Task: estimate the r2SCAN+rVV10 result for tetragonal Mn₂CoH₅Se (#107).
Answer: lead of parallel spins over the best other order -165 meV per magnetic atom

Task: estimate the DFT-r2SCAN result for monoclinic OsN₂F₃ (#15).
Answer: lead of parallel spins over the best other order -12 meV per magnetic atom

Q: What does DFT-r2SCAN give for FeVF6 (R-3)?
A: The lead of parallel spins over the best other order is 32 meV per magnetic atom.

Task: estimate the DFT-r2SCAN result for half-Heusler TiPtSb.
Answer: lead of parallel spins over the best other order 37 meV per magnetic atom

Task: estimate the r2SCAN+U+rVV10 result for Mn(OH)3 (Cc).
Answer: lead of parallel spins over the best other order 8 meV per magnetic atom

Task: estimate the DFT-r2SCAN result for cubic Fe₃Ge (#221).
Answer: lead of parallel spins over the best other order 157 meV per magnetic atom

Task: estimate the DFT-r2SCAN result for hexagonal MnIn₂GaO₆ (#187).
Answer: lead of parallel spins over the best other order -73 meV per magnetic atom

Q: What does DFT-PBE give for tetragonal Rb₂CuFeO₄ (#82)?
A: The lead of parallel spins over the best other order is 52.3 meV per magnetic atom.

Task: estimate the DFT-r2SCAN result for tetragonal Co₂PtBe₂ (#139) (remark: the magnetic order is undecided).
Answer: lead of parallel spins over the best other order 3 meV per magnetic atom

Q: What does r2SCAN+U give for CaNiTi2O6 (R3)?
A: The lead of parallel spins over the best other order is -2 meV per magnetic atom.

Q: What does DFT-r2SCAN give for monoclinic BaCoMnOS₂ (#11)?
A: The lead of parallel spins over the best other order is -197 meV per magnetic atom.

Task: estimate the r2SCAN+U result for monoclinic La₂NiTcO₆ (#14).
Answer: lead of parallel spins over the best other order -105.4 meV per magnetic atom

Q: What does r2SCAN+U give for orthorhombic CrF₃ (#70)?
A: The lead of parallel spins over the best other order is -21.8 meV per magnetic atom.

Q: What does DFT-r2SCAN give for tetragonal VCo₂Ga₅ (#84)?
A: The lead of parallel spins over the best other order is -49 meV per magnetic atom.

Task: estimate the DFT-PBE result for Gd3S5 (P1).
Answer: lead of parallel spins over the best other order -2 meV per magnetic atom

Q: What does DFT-r2SCAN give for triclinic Li₃Mn₂Fe₃O₈ (#1)?
A: The lead of parallel spins over the best other order is -353 meV per magnetic atom.

Q: What does DFT-r2SCAN give for EuO(OH) (R-3m) (remark: the magnetic order is undecided)?
A: The lead of parallel spins over the best other order is 0.1 meV per magnetic atom.

Q: What does r2SCAN+rVV10 give for triclinic MnAlSb₂O₆ (#2)?
A: The lead of parallel spins over the best other order is -25.9 meV per magnetic atom.

Q: What does DFT-r2SCAN give for MnFeCoNi (F-43m)?
A: The lead of parallel spins over the best other order is 196 meV per magnetic atom.

Q: What does DFT-r2SCAN give for tetragonal Th₃MnSb₄N₂ (#129)?
A: The lead of parallel spins over the best other order is -332 meV per magnetic atom.

Q: What does DFT-r2SCAN give for orthorhombic GaCr₂AsO₈ (#44)?
A: The lead of parallel spins over the best other order is 24.6 meV per magnetic atom.

Task: estimate the r2SCAN+U+rVV10 result for monoclinic NaCrPO₄ (#15).
Answer: lead of parallel spins over the best other order -8 meV per magnetic atom

Q: What does r2SCAN+U give for monoclinic BeMnSiO₄ (#7)?
A: The lead of parallel spins over the best other order is -8 meV per magnetic atom.

Q: What does DFT-r2SCAN give for orthorhombic Cu₂O(SO₄) (#70)?
A: The lead of parallel spins over the best other order is -18 meV per magnetic atom.